First-principles data

crystal  system  functional  remark  result
α-cristobalite SiO2(101) with 4.9 single silanols per nm²  band of the antisymmetric C-H stretch of CH3 bonded to Si (6 modes per cell) at the reacting site before the step O-SiMe3* + GaMe3 → O-GaMe2* + SiMe4 (earlier: SiMe3(NMe2) binds at O-H and loses NMe2 as HNMe2), 1.6 nm² cell  DFT (PBEsol)  not checked against measurements; rough, from few k-points  IIR per cell (in-plane, x + y) 15 km/mol
dimerized Si(100)-(2×1) slab with one Si–NH₂ and one Si–H bond per dimer (all Si–NH₂ on the same side of the row)  band of the scissor of CH2 bonded to C and N (mixed with the antisymmetric deformation of CH3 bonded to C; 2 modes per cell) at the reacting site after the step N-H* + Hf(NEtMe)4 → N-Hf(NEtMe)3* + HNEtMe, 1.2 nm² surface cell  r2SCAN+rVV10  not checked against measurements; the product may have lower forms  infrared intensity per cell for polarization perpendicular to the surface 4.3 km/mol